Calculated properties

compound, functional, q_Hirshfeld(Mo) in the first reactant [e], second reactant's reacting O–H bond length [Å], BO_Mayer(O–H) of the reacting bond in reactant 2, O Hirshfeld charge (reactant 2) [e]
oxidative addition reaction Mo(CH2CHCHCH2)2 + H2O → MoH(CH2CHCHCH2)2(OH) in the gas phase, ωB97X-D3(BJ), 0.45, 0.96, 1.00, -0.33